crystal & symmetry & system & theory & remark & result \\
\hline
diamond cubic silicon & - & complex of S on a lattice site and Se on a lattice site, charge +1, spin 1/2, about C3v symmetry, nucleus: Si with 4 Si at 2.35 to 2.37 Å, 3.79 Å from the atom with the most spin, mean of 6 alike & r²SCAN on HSE06 geometries & probably depends on the cell's size; sensitive to the k-mesh; the isotropic part lacks core polarization & isotropic ²⁹Si hyperfine coupling a -13.3 MHz; axial ²⁹Si hyperfine coupling b (A∥ = a + 2b) -0.63 MHz \\
ZrN (zirconium mononitride) & Fm-3m & pure shear stress on the (111) plane in the [-1-12] direction & r²SCAN & - & volume change (at 1.4% shear strain) 0.0 %; volume change (at 3.5% shear strain) 0.1 %; volume change (at 7% shear strain) 0.3 %; volume change (at 10.5% shear strain) 0.7 %; volume change (at 14% shear strain) 1.3 %; volume change (at 17.5% shear strain) 2.0 % \\
amorphous HfO$_{2}$ sandwiched between two Pt(111) electrodes & - & Hf atom (bonded to 5 O at 2.03 to 2.12 Å and 2 Pt at 2.95 to 3.15 Å; 4.2 Å from the defect's centre; 2.7 Å into the amorphous HfO2 from the electrode's outer plane) at H on O's site (1.9 Å into the amorphous HfO2 from the electrode's outer plane) in a stack & PBEsol ΔSCF on r²SCAN geometries & atoms' shifts narrowly missed their lab check; one small model of the interface; the stack has a lower, rebuilt form; includes a wider rearrangement of the stack; atoms move off their sites; the frozen core made Hf's shifts 21% too large in test molecules & core-level Hf 4f binding-energy shift (relative to the same atom without the defect) 0.27 eV; initial-state part of the Hf 4f shift (relative to the same atom without the defect) 0.43 eV; final-state (screening) part of the Hf 4f shift (relative to the same atom without the defect) -0.16 eV \\
monoclinic ZrO2 & P21/c & C on O's site next to C on O's site, charge -1, spin 1/2, on the O site with 4 Zr at a mean 2.21 Å and the O site with 3 Zr at a mean 2.09 Å, about C1 symmetry, nucleus: C with 1 C at 1.44 Å and 3 Zr at 2.17 to 2.26 Å, part of the defect and with the most spin & DD-PBE0 on HSE06 geometries & this charge is never the stable one & isotropic ¹³C hyperfine coupling a 17.6 MHz; axial ¹³C hyperfine coupling b (A∥ = a + 2b) 28.1 MHz; net spin on the atom (in its Voronoi cell) 0.354 electrons \\